Calculated properties

compound	symmetry	functional	remark	formation energy [eV per atom]
Hg6Se5Te	P-3m1, #164	DFT (r2SCAN)	doubtful	-0.09
Hf-V-In compound Hf3V2In3	Immm, #71	DFT-PBEsol	-	-0.02
Ba2AsVN4	P4mm, #99	DFT (r2SCAN)	doubtful: it includes the strain energy of another functional's geometry	-0.69
Sn3NO4F3	R3, #146	DFT (r2SCAN)	-	-1.39
Nb2Ta2GeP7	P1, #1	SCAN	doubtful: it includes the strain energy of another functional's geometry	-0.62
lanthanum bismuth copper oxide (LaBiCu2O4)	P-3m1, #164	GAM	-	-1.43
C6H4Br2O2S	Pc, #7	r²SCAN+rVV10	doubtful: it includes the strain energy of another functional's geometry	-0.18
rhodium nickel phosphide (RhNiP)	P4/nmm, #129	TM	-	-0.73
GaIn4PAs4	Imm2, #44	TPSS	doubtful: it includes the strain energy of another functional's geometry	-0.21
zirconium titanium nickel germanide (ZrTiNi2Ge4)	P4mm, #99	hybrid DFT (HSE06)	doubtful: it includes the strain energy of another functional's geometry	-0.53
sodium lead tantalum oxide (NaPb3Ta2O9)	P-3m1, #164	BEEF-vdW	doubtful: it includes the strain energy of another functional's geometry	-1.94
Cd5SSeTe3	R3m, #160	DFT-PBEsol	-	-0.43
AlIn3P2As2	P3m1, #156	optB86b-vdW	-	-0.24
Ta-Pt-Al compound Ta6PtAl	Pm-3, #200	DFT (r2SCAN)	-	-0.32
AsSeCl	P2_1/m, #11	DFT (LDA)	-	-0.46
potassium niobium selenide (KNbSe2)	P6_3/mmc, #194	DFT (r2SCAN)	-	-1.18